CaPtCuGa$_2$ (100) surface in P4/nmm, t$_{film}$ = 8.5 Å; HSE06; computed band-gap energy: 0.00 eV
V$_4$SiSb$_2$ in I4/mcm; GAM; D(E) averaged from about 0.4 eV below to about 0.4 eV above E$_F$: 0.918 states/eV per atom
L21 MnCo$_2$Si; MS1; D(E) averaged from about 0.4 eV below to about 0.4 eV above E$_F$: 0.300 states/eV per atom; spin polarization P close to the Fermi level: 99.06 %; largest on-site spin moment: 3.037 μ_B; vs experimental value: ordered moment 3.57 μB (Heusler, for Mn)
HfCoGe2 in P4/nmm; r2SCAN; volume per atom: 15.6 Å^3/atom
RbHgSbSe3 in P21/c, (001) surface, 8.4 Å film; PBEsol+D3; ionization potential: 4.28 eV
In6N2PAs3 in P1, neutral P-on-N antisite (site 2 of 2), 24-atom cell, from the pure elements; PBEsol+D3(BJ) (remark: doubtful: it includes the strain energy of another functional's geometry); formation energy: -0.72 eV
Al$_3$GaSe$_4$TeS in Pm; HSE06; volume per atom: 28.2 Å^3/atom
Cs$_4$Cu$_2$SbBi in Amm2, Zn-on-Cu substitution, on 1 of 8 sublattice sites; r2SCAN+rVV10; computed maximum gap around the Fermi energy: 0.790 eV; computed E$_{LUMO}$ − E$_{HOMO}$: 0.148 eV
YInI$_6$ in C2, sheet, 3 monolayers; optB86b-vdW; E$_{vac}$ − E$_{CBM}$: 4.84 eV
BaZnP$_2$O$_7$ in P-1, Rb-on-Ba substitution, on 1 of 4 sublattice sites; r2SCAN+D4 (remark: doubtful: it includes the strain energy of another functional's geometry); energy of substitution: 5.87 eV
La$_2$Cu$_3$Ga$_6$ (10-10) surface in P-62m, t$_{film}$ = 6.6 Å; HISS; D(E) averaged from about 0.2 eV below to about 0.2 eV above E$_F$: 0.589 states/eV per atom
Hf$_3$TiS$_2$Se$_6$ in C2/m, neutral Hf vacancy (next to 4 S and 2 Se), 36-atom cell, chemical potentials of the pure elements; LDA (remark: doubtful: it includes the strain energy of another functional's geometry); formation energy: 7.53 eV
OsAl, (110) film, about 11 Å thick, with Ru for the outermost Os; WC; work function φ: 4.80 eV
ZrPtSSe$_3$ in Cm, sheet, 2 monolayers; r2SCAN+D3(BJ); energy of cleavage: 0.38 J m-2
VPd$_6$Cu$_5$ (010) surface in Cmmm, t$_{film}$ = 11.7 Å; optPBE-vdW; work function φ: 4.87 eV
kesterite Cu$_2$ZnSnSe$_4$, Pt-on-Sn substitution, on 1 of 5 sublattice sites; HSE06 (remark: doubtful: the run may have ended in a false, metastable or unconverged electronic or spin state); computed E$_{LUMO}$ − E$_{HOMO}$: 0.000 eV